| crystal | space group | system | theory | result |
|---|---|---|---|---|
| Li₂HgSiTe₄ | #121 | - | r2SCAN+rVV10 | energy spacing of the two uppermost valence bands 0.00 eV |
| Tl₂Cr₂TiSe₆ | #12 | - | r2SCAN+rVV10 | first-neighbor distance r(Cr–Se) 2.54 angstrom; first-neighbor distance r(Ti–Se) 2.56 angstrom; first-neighbor distance r(Tl–Se) 3.22 angstrom |
| Ba₃GaAs₃ | #64 | - | r2SCAN + SOC | r²SCAN energy gap with spin-orbit interaction 0.75 eV |
| Mg₅HfIr₆ | #65 | - | r2SCAN | interband contribution to ε2 at 0.5 eV 49; interband contribution to ε2 at 0.75 eV 17; interband contribution to ε2 at 1 eV 9.3; interband contribution to ε2 at 1.25 eV 6.6; interband contribution to ε2 at 1.5 eV 5.9; interband contribution to ε2 at 2 eV 15 |
| MgCoNi | #74 | - | r2SCAN | d ln M/d ln V 0.65; hydrostatic bulk modulus 127 GPa |
| WNi₂Si₃ | #26 | - | r2SCAN | reflectance at a wavelength of 450 nm 43 %; reflectance at a wavelength of 550 nm 46 %; reflectance at a wavelength of 633 nm 47 %; reflectance at a wavelength of 650 nm 47 % |
| Zr₄Ni | #12 | - | r2SCAN | N(EF) 1.04 per eV per atom |
| ScPd2Zn10 | Fmmm | - | r2SCAN | Sc 3d partial density of states at the Fermi level per eV per Sc atom 1.57; Pd 4d partial density of states at the Fermi level per eV per Pd atom 0.26; Zn 3d partial density of states at the Fermi level per eV per Zn atom 0.009 |
| PbInSe₂Br | #11 | - | r2SCAN+rVV10 | V/N 30.5 Å^3/atom |
| Sr2NiAgSn4 | Amm2 | 119Sn Mössbauer spectrum | r2SCAN | mean IS (vs. CaSnO₃ or SnO₂) 1.99 mm/s |
| FrBi₄F₁₃ | #82 | - | r2SCAN | ab-plane hole mass 9.6 mₑ; hole effective mass along [001] 4.1 mₑ |
| Rb₂WF₆ | #164 | - | r2SCAN+U | first-neighbor distance r(W–F) 1.98 angstrom; first-neighbor distance r(Rb–F) 2.92 angstrom |